DFT results

oxygen vacancy (V_O) in low-density amorphous InGaZnO₄ (ρ = 4.75 g/cm³), Fermi level at the conduction band minimum (CBM), statistics over 31 possible electron trap sites by DD-PBE0 (remark: a learned potential made the glass; not checked against measurements) → share of sites whose stable charge is 0 100 %
oxygen vacancy in amorphous In–W–O (In:W = 5:1), Fermi level at the conduction band minimum (CBM), statistics over 23 possible electron trap sites by DD-PBE0 (remark: a learned potential made the glass; not checked against measurements; single trapped electrons weren't searched, and may be lower in hybrids) → share of sites whose stable charge is 0 65 %, share of sites whose stable charge is +2 35 %